Simulation summary

## BiSbS3, sheet, +1.6% biaxial strain in its plane
GGA-PBEsol results
remark: doubtful
conduction band minimum below the vacuum level: 5.5 eV

## ordered In0.25Ga0.25Al0.5N in No. 156, under biaxial strain of +2% in the (11-20) plane
SevenNet-0 (machine-learned potential) results
volume per atom: 13 Å3/atom

## ordered K1.5Na0.5O in No. 224, under an applied pressure of 4 GPa
WC results
calculated direct band gap: 1.792 eV

## SnSe, two-dimensional crystal, biaxial in-plane strain ε = +2%
GGA-PBE results
conduction band minimum below the vacuum level: 3.5 eV

## ordered KTa0.5Nb0.5O3 in No. 123, under biaxial strain of +1% in the (001) plane
GGA-PBEsol results
remark: without LO-TO splitting
highest phonon wavenumber at q = 0 (without LO–TO splitting): 829 cm^-1

## Ti3W4 in No. 69, ε = +1.6% along [001], all other strain components zero
GGA-PBE results
density of electronic states g(E) within roughly 0.2 eV on either side of the Fermi level: 1.224 states/eV per atom
strain energy per atom: 3.191 meV atom⁻¹
axial stress under uniaxial loading (tensile positive): 4.310 GPa

## YSc2InN4 in No. 139
GGA-PBE results
calculated bandgap: 0.7 eV

## ZrSe2, two-dimensional crystal
GGA-PBEsol results
conduction band minimum below the vacuum level: 5.2 eV